With rVV10, we obtain for SnGeTe2 [Pmn21] (-1.5% (010) biaxial strain) a maximum distance from Te to its first-shell neighbors of 3.034 Å and an out-of-plane strain normal to (010) of 0.591 %.

With LDA, we obtain for Cd3HgSe2Te2 [Pmm2] (-2% (001) biaxial strain) a maximum distance from Te to its first-shell neighbors of 2.766 Å and an out-of-plane strain normal to (001) of 2.962 %.

With rev-vdW-DF2, we obtain for WMo3Te8 [Pmm2] (+1% uniaxial strain along [100]) a maximum distance from Te to its first-shell neighbors of 2.741 Å and a mean transverse strain ε_trans of -0.215 %.

Calculations on Zn3SeTe2 [Cmc21] (+1.5% biaxial strain in the (001) plane) with PBE yield a maximum distance from Te to its first-shell neighbors of 2.691 Å and an out-of-plane strain normal to (001) of -0.768 %.

With PBE, we obtain for AgCd2FeTe4 [Cm] (+2% (001) biaxial strain) a maximum distance from Te to its first-shell neighbors of 2.896 Å and an out-of-plane strain normal to (001) of -2.448 %.

Calculations on RuSTe [Cm] (+2% (001) biaxial strain) with PBEsol yield a maximum distance from Te to its first-shell neighbors of 2.871 Å and an out-of-plane strain normal to (001) of -1.975 %.

With PBEsol, we obtain for Pb2Hg3SeTe4 [Imm2] a maximum distance from Te to its first-shell neighbors of 3.373 Å.

Calculations on Cd3SeTe2 [C2] (+1.5% (001) biaxial strain) with PBEsol yield a maximum distance from Te to its first-shell neighbors of 2.842 Å and an out-of-plane strain normal to (001) of -1.647 %.

Calculations on In2Te3 [Imm2] (uniaxially strained by +1% along [001]) with PBE yield a maximum distance from Te to its first-shell neighbors of 2.895 Å and a mean transverse strain ε_trans of -0.221 %.

Calculations on WMoTe4 [P21/m] (-1.2% (001) biaxial strain) with rVV10 yield a maximum distance from Te to its first-shell neighbors of 2.859 Å and an out-of-plane strain normal to (001) of 1.793 %.

Calculations on In3Ga5TeSe7 [Cm] (+2.4% (100) biaxial strain) with PBE+D3(BJ) yield a maximum distance from Te to its first-shell neighbors of 2.817 Å and an out-of-plane strain normal to (100) of -1.546 %.